DFT results

dissociative (e,2e) ionization of gas-phase GeH(NH2) to NH2⁺ and neutral GeH by PBE0-D3(BJ)//ωB97X-D3(BJ) (remark: not checked against measurements) => 0 K thermochemical threshold energy 14.78 eV
amorphous HfO2 with 6.7×10¹⁴ OH/cm², reaction HfCl4 → HfCl3* + Cl* at a full inhibitor layer of benzenethiol (bound by PhSH + OH* → C6H5S* + H2O; 4.2 per nm²), less one molecule per cell,, 1.19 nm² periodic slab model by rev-vdW-DF2//r²SCAN+rVV10 (remark: not checked against measurements; one patch of a glass that a learned potential made) => energy of the adsorbed products relative to the separated reactants -0.25 eV
polar Pca2₁ phase of ZrO2 with 6.25 cat.% Y and compensating vacancies on 1.56% of O sites, one Zr30Y2O63 quasi-random supercell as a single-domain (111) film, equibiaxial strain of +1%, Voigt axes set with 1 on the long axis and 3 on the polarization vector counted from the fluorite structure by r2SCAN meta-GGA (remark: not checked against measurements) => e33 -1.19 C/m2, e31 -1.91 C/m2, e32 -1.82 C/m2, e15 -0.29 C/m2, e24 0.72 C/m2
gaseous TaCl5(NH3)⁻, doublet, anion of: amminepentachlorotantalum by ωB97X-D3(BJ) => net Hirshfeld charge on the Ta atom 0.37 e, minimum Hirshfeld atomic charge q(Cl) -0.35 e, most positive Cl net atomic charge by Hirshfeld partitioning -0.27 e, sum of Hirshfeld atomic charges over the NH3 ligand 0.20 e, Hirshfeld ρ_s(Ta) 0.77, minimum Hirshfeld atomic spin population ρ_s(Cl) 0.02
gas-phase ion-pair dissociation e⁻ + MoFCl2 → MoFCl⁺ + Cl⁻ + e⁻ by r²SCAN-D4//ωB97X-D3(BJ) (remark: not checked against measurements) => 0 K thermochemical threshold energy 9.20 eV
decomposition of surface-bound CH3C(C)C(CH)CH2 to surface-bound CH3C(C)C(C)CH2 and hydrogen adatom on Ru(10-15) by r²SCAN+rVV10//rev-vdW-DF2 (remark: the same calculation in rev-vdW-DF2 missed its lab check) => activation barrier relative to the adsorbed reactant 0.01 eV
Si at the coincidence interface of Rh(111) with β-Si3N4(0001), most stable site, one solute atom per 1.56 nm², matched at 25:3 surface cells, rotated by 30°, Si3N4 strained by 2% and 2% by r2SCAN meta-GGA (remark: an idealized interface, with no sites tried inside the Si3N4) => shortest Si–Rh interatomic distance involving the solute 2.40 Å, Bader charge of the Si solute 1.02 e, Voronoi polyhedral volume of the Si solute atom 14.0 Å3
Zr-doped InGaZnO4 (R3m, 25% of Ga sites substituted, 3.1×10²¹ cm⁻³), neutral impurities arranged periodically in a crystal with distinct Ga and Zn layers, at the pure host's r2SCAN lattice constants by r2SCAN meta-GGA (remark: not checked against measurements) => mean stress-free linear lattice strain 1.454 %, lattice strain parallel to c on releasing the cell constraint 1.253 %, fractional change in lattice spacing normal to c if the supercell were relaxed 1.555 %, (Δa/a)/N_dopant 4.74 Å3, computed lattice-strain contribution to the doping-induced band gap change -0.163 eV
otherwise clean Si(001)-2×1, with its top layer of Ge, reaction CH(CH3)2* → H* + C3H6(g) (β-hydride elimination; the group's β H atom goes to a surface Ge atom that is two bonds from its site) at the two atoms of one dimer (Ge-CH(CH3)2 and Ge-H), computational cell spanning 2.36 nm^2 by HSE06-D3(BJ)//r²SCAN+rVV10 (remark: a state with two lone dangling bonds may have a lower, spin-polarized form; its k-points omit Γ, so the gap may be too wide) => computed band gap of the thin slab after the reaction step (surface states included, any gas-phase product removed) 1.15 eV, highest occupied orbital energy E_HOMO of the reacted slab (vacuum level at zero, any gaseous product desorbed) -5.34 eV, position of the reacted slab's lowest empty electronic state relative to E_vac after release of any product gas -4.19 eV
a-InGaZnO (In:Ga:Zn = 2:1:1), Zn atom (bonded to 4 O; 3.77 Å from the defect) at an O vacancy holding one H (charge +1; as H on metal; the missing O was bonded to 2 In and 1 Ga; nearest metals In at 2.1 Å, In at 2.4 Å, Zn at 2.6 Å, Ga at 2.7 Å and Zn at 3.1 Å) by LAK on r²SCAN geometries (remark: such values missed their lab check; a learned potential made the glass) => ⁶⁷Zn NMR quadrupolar coupling parameter C_Q -22.0 MHz
amorphous InGaZnO4, Ga atom (bonded to 4 O; 3.30 Å from the defect) at an O vacancy holding two H (charge +2; as one H on metal and a hydroxyl; the missing O was bonded to 1 In, 1 Ga and 1 Zn; nearest metals Zn at 1.9 Å, Ga at 2.0 Å, In at 2.5 Å, Ga at 2.7 Å and Ga at 3.1 Å) by r2SCAN meta-GGA (remark: not checked against measurements; a learned potential made the glass; without the cell's charged background, about 0.2 eV higher per unit of positive charge; with the core hole its sign may differ) => ΔE_B(Ga 1s, initial state) with respect to the pristine-film Ga average -0.07 eV, Ga 1s binding energy shift in the initial-state approximation, relative to the same atom without the defect 0.04 eV
bond-breaking step MoOCl4* → MoOCl3* + Cl* on silicon-precovered molybdenum (110), 10.7 Si nm⁻², periodic surface cell of 1.12 square nanometres by RPBE//rev-vdW-DF2 (remark: the surface itself rearranges; an adsorbed state may be short-lived; it may split as it lands; a ligand has nearly left the adsorbed molecule) => activation barrier relative to the adsorbed reactant 0.28 eV